DFT results

compound & system & method & remark & result \\
\hline
geminal-silanol-terminated α-quartz SiO$_{2}$(0001) (9.7 OH nm⁻²) & etch step (*O)2SiCl2 + HF(g) → (*O)SiCl2F + *OH (HF breaking the Si-O back bond), cell area 1.44 nm² & r2SCAN+rVV10 & - & Si-F distance at the transition state (a bond that the reaction forms) 1.95 Å; O-H distance at the transition state (a bond that the reaction forms) 1.07 Å; scissile F–H bond length in the transition structure 1.32 Å; scissile Si–O bond length in the transition structure 1.76 Å; ν$_{imag}$(TS) (lower bound) 373 cm⁻¹ \\
mono-F-terminated Si(111), one F per top-layer Si & etch step (*Si)2SiF2 + HF(g) → (*Si)SiF3 + *SiH (HF breaking the Si-Si back bond; once the site has reacted with 1 F2), 1.15 nm² supercell & r2SCAN+rVV10 & an adsorbed atom starts beneath the surface & silicon-fluorine distance in the transition-state geometry, for the bond that forms 1.89 Å; silicon-hydrogen distance in the transition-state geometry, for the bond that forms 1.87 Å; r(F-H) at the TS, bond broken 1.09 Å; Si-Si interatomic distance at the saddle point, a bond the reaction breaks 2.72 Å; lower bound on ν‡, the imaginary frequency at the saddle point 589 cm⁻¹ \\